DFT results

With r2SCAN+rVV10, we obtain for clean α-MoO$_3$(010) with an adsorbed O atom (coverage of 0.77 × 10¹⁴ cm⁻²) a shortest bond from adsorbate O to surface Mo of 1.89 angstrom and a nearest adsorbate O–surface O bond distance of 1.43 angstrom.
Calculations on the removal of one surface atom as NH3(g) on β-Si3N4(0001) with 6.0 NH2 and 6.0 NH per nm², after adsorbing 1.3 HF per nm² (1.50 nm² cell) with r2SCAN+rVV10 (remark: not checked against measurements; an upper bound) yield a removal energy at the easiest site found, with any ligands taken from the surface of 0.47 eV.
With CCSD(T)//ωB97X-D3(BJ), we obtain for the gas-phase dissociative ionization e⁻ + GaMe3(NH3) → GaMe3⁺ + NH3 + 2 e⁻ (remark: not checked against measurements) a thermochemical reaction threshold ΔE(0 K) of 9.36 eV.
Calculations on Se replacing O in monoclinic HfO$_2$ (space group No. 14) (O site surrounded by 4 Hf atoms averaging 2.20 Å away, m$_{tot}$(q = +4) = 0 μB, m$_{tot}$(q = +3) = 1 μB, q = +3 not in its ground-state configuration) with r2SCAN (remark: it has rearranged away from the named sites; one charge is never the lowest (negative U)) yield a mass-weighted lattice relaxation ΔQ between the +4 and +3 charge states of 4.35 amu^½ Å and a largest shift in atomic position between the relaxed +4 and +3 charge states of 0.35 angstrom.
Calculations on an O atom (bonded to 2 In and 2 Ga; 2.89 Å from the defect) at an O vacancy holding two H (charge +2; as one H on metal and a hydroxyl; the missing O was bonded to 3 In and 1 Zn; nearest metals In at 2.0 Å, Zn at 2.1 Å, In at 2.3 Å, In at 2.7 Å and Ga at 3.1 Å) in amorphous indium gallium zinc oxide with an atomic ratio of In:Ga:Zn = 4:2:3 with r2SCAN (remark: not checked against measurements; a learned potential made the glass; without the cell's charged background, about 0.2 eV higher per unit of positive charge; with the core hole its sign may differ) yield an O 1s BE shift (initial state only) vs. mean O BE of the defect-free film of 0.33 eV and an initial-state O 1s core-level shift (CLS) from the same atom's binding energy in the pristine structure of 0.13 eV.
Calculations on the aqueous-phase H⁺ dissociation step from C$_6$H$_8$N$_3$O$_2$⁻ to C$_6$H$_7$N$_3$O$_2$²⁻ (ligand, in any protonation state: L-histidinate) with DLPNO-CCSD(T)/CBS//B3LYP-D4 plus ωB97M-V/SMD solvation with no outer waters and a literature proton hydration energy (remark: the same calculation in ωB97M-V/SMD missed its lab check; the method's mean absolute error on like measurements is 3.2 log units) yield an acid dissociation constant (pKa) at 25 °C of 18.3.
With HSE06, we obtain for the Ge–vacancy complex (Ge$_\text{Ga}$–V$_\text{Ga}$) in wurtzite GaN (space group No. 186) (lowest formation energy configuration for each q) (remark: not checked against measurements) a minimum principal component of the elastic dipole tensor, charge state -1, Fermi level at the valence band maximum (positive for expansion) of 0.1 eV, an intermediate principal value of the force dipole tensor (elastic dipole, positive for dilation of the crystal) in the -1 charge state, E$_F$ at the valence band top of 2.5 eV and an elastic dipole tensor, max. principal value (q = -1, E$_F$ at VBM, > 0 for expansion) of 2.6 eV.
With LC-ωPBE-D3(BJ)/SMD//B3LYP-D4, we obtain for the aqueous cleavage of the Si-N bond of Si(NH2)2F-NHSiH3 (a cluster model of silicon nitride) by HF (no further explicit waters, etchant at 1 mol/L, associative path) (remark: this method missed its lab check; the change with temperature is unreliable; probably overstates the barrier, as another protonated group would leave first; ωB97M-V's Si-N barriers are far below those from measured etch rates) a decadic logarithm of the Eyring–Polanyi rate per bond in s⁻¹ at 80 °C with etchant at 1 mol dm⁻³ of -5.2.